Computed values

| Compound | Space group | System | Method | Result |
|---|---|---|---|---|
| CoPt2(001) surface | I4_1/amd, tetragonal | d_slab = 22.9 Å | HSE06 | calculated band-gap energy 0.0 eV |
| BaNi3Zn2 | P6/mmm, hexagonal | Ga substituting for Zn (GaZn), 16.7% Ga-doped | PBEsol | DOS near EF (about ±0.4 eV) 0.486 states/eV per atom |
| Ge4Se3Te | P2_1/m, monoclinic | freestanding sheet, number of layers: 1 | mBEEF | electron affinity 3.5 eV |
| W5S7Se3 | Cm | - | rVV10 | V/N 19 Å3/atom |